Compound & Symmetry & System & Method & Remark & Result \\
\hline
Ge1 Si3 & Pmmn, #59 & neutral Si_Ge center, 32-atom host supercell, Si-rich regime & DFT (r2SCAN) & - & formation energy 0.0 eV \\
TeSe2 & C2/m & sheet, 3 layers & GW (G₀W₀@r2SCAN) & - & computed band gap 1.3 eV \\
Cu1 In3 Sr1 & I4mm, #107 & - & MACE-MPA-0 (machine-learned potential) & - & lowest optical phonon at the zone centre (negative if imaginary) 58.30 cm⁻¹ \\
Sr2Ir & - & (110) film, about 8 Å thick, with Co for the outermost Ir & DFT (PBEsol) & - & mean distance to the nearest neighbour 3.072 Å; height between the outermost atoms 5.084 Å; distance from a replaced site to the nearest atom of the rest of the film 3.082 Å \\
MgCdI4 & R-3m & Al substituting for Cd, 1 in 4 & HSE06+D3(BJ) & - & computed widest gap near the Fermi level 1.928 eV \\
Bi2 Sb4 Se4 Te5 & Cm, #8 & 2D sheet, 2 layers thick & HISS & doubtful & electron affinity 4.5 eV \\
Au4 Mg1 Si3 Sr2 & P-4m2, #115 & Ga_Si center (4-fold site), 1-in-12 replacement & DFT (PBEsol) & - & density of states within about 0.4 eV of the Fermi level 0.406 states/eV per atom \\
Ag1 Mo7 & C2/m, #12 & neutral Mo_Ag center, 32-atom host supercell, Ag-rich regime & DFT (PBEsol) & - & formation energy -2.3 eV \\
C1 Si1 & P3m1, #156 & Be_Si center (site 1 of 5), 20% Be-doped & DFT (r2SCAN) & - & reflectance at 589 nm 28.42 %; refractive index at 589 nm 1.376; extinction coefficient at 589 nm 1.430; refractive index at 193 nm 3.300; extinction coefficient at 193 nm 1.020 \\
(110) Ag1 Sr2 Zn1 surface & P4/mmm, #123 & film thickness 10.9 Å & hybrid DFT (HSE06) & - & density of states within about 0.2 eV of the Fermi level 0.703 states/eV per atom \\
Al4 Nb1 Zr1 & F-43m, #216 & neutral Va_Al center, 24-site supercell & optB88-vdW & - & density of states within about 0.4 eV of the Fermi level 0.331 states/eV per atom \\
Ga3 In1 P1 Sb3 & R3m, #160 & Ge_Ga center, 1-in-12 replacement & DFT (PBEsol) & - & density of states within about 0.4 eV of the Fermi level 0.127 states/eV per atom \\
(0001) Co2 Ni1 Pt3 surface & P-3m1, #164 & film thickness 12.9 Å & DFT (r2SCAN) & - & work function 4.9 eV \\
Ca3Mg7Zn4 & C2/m & - & PBEsol+D3(BJ) & - & density of states within about 0.4 eV of the Fermi level 0.560 states/eV per atom \\
S1 Te3 Zn4 & I-42m, #121 & - & PET-MAD-S 1.6 (machine-learned potential) & - & elastic constant C44 35.39 GPa; Poisson's ratio (Hill average) 0.286; longitudinal speed of sound in a polycrystal 4.007 km/s; transverse speed of sound in a polycrystal 2.194 km/s; elastic Debye temperature 245.8 K \\
YScCSe & R3m & - & PET-OMat-S (machine-learned potential) & - & volume 18 Å³ per atom \\